Simulation summary

According to hybrid DFT (HSE06), Na4BaSb2 (space group #166) (remark: without LO-TO splitting) has a top zone-centre optical mode of 199 cm-1.
At the MACE-MPA-0 (machine-learned potential) level, Pb2Si3C4Ge (space group I-4m2) (on the lattice of Sn2Si3C4Ge) (remark: without LO-TO splitting) shows a top zone-centre optical mode of 697 cm-1.
According to SOGGA, CoRh2Ni3Zn6 (space group #71) has a volume per atom of 11.9 A^3/atom.
At the hybrid DFT (HSE06) level, Ga3Al3P4Sb2 (space group #25) shows a calculated min. direct gap of 1.410 eV.
According to DFT (r2SCAN), AgHg2ScSe3S (space group #8) has a lowest q = 0 optical phonon frequency ν_opt (minus sign if imaginary) of 17.97 cm-1.
At the PET-OMat-S (machine-learned potential) level, BaP3 (space group #12) (+3% biaxial strain in the (100) plane) shows a volume per atom of 26.3 A^3/atom.
According to DFT-PBEsol, Ni2Ag3 (space group #166) has an E_f of 0.23 eV per atom.
At the MACE-MPA-0 (machine-learned potential) level, ordered Cd0.2Zn0.8S0.2Se0.8 (space group #160) shows a c44 of 18.35 GPa, a Poisson's ratio (Voigt–Reuss–Hill average) of 0.315, a polycrystalline longitudinal sound velocity of 4.104 km s⁻¹, a transverse elastic wave velocity in the polycrystal of 2.132 km s⁻¹ and a Debye temperature from elastic constants of 245.7 K.
At the DFT (r2SCAN) level, Al5Sb3As2 (space group Cm) shows an E_f of -0.39 eV per atom.
At the HSEsol level, Ba2SnGe (space group Amm2) (+2.25% biaxial strain in the (001) plane) shows a density of states within about 0.2 eV of the Fermi energy of 0.234 states/eV per atom, a mean carrier speed at the Fermi energy of 3.048 10⁵ m/s, an energy relative to the unstrained structure of 6.753 meV/atom and a half-trace of the in-plane stress tensor (compression negative) of 1.315 GPa.
According to r²SCAN+rVV10, AlNb2B6 (space group #191) (on the lattice of MgNb2B6) has a density of states within about 0.2 eV of the Fermi energy of 0.243 states/eV per atom.
At the hybrid DFT (HSE06) level, YRh2Ga2 (space group #69) shows a volume per atom of 17.7 A^3/atom.
At the SevenNet-l3i5 (machine-learned potential) level, SrMgAgSn2 (space group I-4m2) (+1.5% uniaxial strain along [001]) (remark: without LO-TO splitting) shows a top zone-centre optical mode of 202 cm-1.
According to hybrid DFT (HSE06), Rb2LiScCl6 (space group #225) has an E_f of -2.19 eV per atom.
According to PBEsol+SOC, Ti3Al (space group Fmmm) has a density of states within about 0.4 eV of the Fermi energy of 1.117 states/eV per atom.
According to r²SCAN+rVV10, CsKCdO2 (space group #12) has a me* of 0.33 mₑ.
According to DFT-PBEsol, CoPdAg2In (space group #156) (+2.4% biaxial strain in the (0001) plane) has a magnetic moment per atom of 0.39 μB per atom.
According to SG4, Al3B3As4Sb2 (space group #156) (+0.75% biaxial strain in the (0001) plane) has a volume per atom of 19.7 A^3/atom.
At the DFT (r2SCAN) level, CaSiN2 (space group I-42d) shows a ρ of 3.322 g/cm3, a ⟨dNN⟩ of 1.922 Å, a cell length a of 5.240 Å, a lattice parameter c of 7.004 Å and a mean bond length between the Ca site and its 4 nearest neighbours of 2.436 Å.
At the HISS level, ordered Sn0.4Si0.6 (space group #44) (at 4.5 GPa) (remark: doubtful) shows a calculated band gap of 0.26 eV.
At the HSE12s level, LuPd2Au (space group #12) shows a calculated band gap of 0.00 eV.
According to DFT-PBEsol, W2Nb2CN3 (space group #38) has a density of states within about 0.2 eV of the Fermi energy of 0.270 states/eV per atom, a Hill-averaged shear modulus GH of 248.2 GPa, a Young's modulus E in the Hill approximation of 609.6 GPa, a Poisson's ratio (Voigt–Reuss–Hill average) of 0.228, a polycrystalline longitudinal sound velocity of 7.621 km s⁻¹ and a transverse elastic wave velocity in the polycrystal of 4.523 km s⁻¹.
At the EAM (force field) level, TiTaMo2 (space group #216) shows a bulk modulus of 208 GPa.
At the r²SCAN+D3(BJ) level, SrGeAs2O8 (space group C2/m) shows a volume per atom of 12.9 A^3/atom.
At the PET-OMat-S (machine-learned potential) level, KRhSe2 (space group #166) shows a bulk modulus of 50 GPa.
According to DFT-PBEsol, BaRuRhP2 (space group I-4m2) has a lowest q = 0 optical phonon frequency ν_opt (minus sign if imaginary) of 79.98 cm-1, a phonon resistivity ρph perpendicular to c at T = 300 K of 26.35 micro-ohm cm, an e-ph resistivity at 300 K (I ∥ c) of 65.23 micro-ohm cm, a λep of 0.367 and an electron mean free path (EMFP) at 300 K of 6.586 nm.
At the DFT-PBEsol level, Zn2InAl2 (space group #139) shows a c-axis resistivity scaling figure of merit (ρ0λ) of 19.71 10⁻¹⁶ Ω m².
At the PET-MAD-S 1.6 (machine-learned potential) level, Ca2NF (space group #227) shows an E_f of -2.28 eV per atom.
At the DFT-PBEsol level, In2Al5As4Bi3 (space group #160) shows a bulk modulus of 52 GPa.
At the DFT-PBEsol level, Sr2PtCu3 (space group #166) shows a density of states within about 0.2 eV of the Fermi energy of 0.513 states/eV per atom, a Hill-averaged shear modulus GH of 22.46 GPa, a Young's modulus E in the Hill approximation of 61.50 GPa, a c11 of 96.58 GPa, a c12 of 67.29 GPa and a c13 of 63.03 GPa.
At the RS-DDH level, In5NP4 (space group #82) shows a calculated min. direct gap of 0.734 eV.
At the DFT (r2SCAN) level, Sn3GeTe4 (space group Pm-3m) shows a highest Gamma-point phonon wavenumber of the calculated cell of 84.84 cm-1.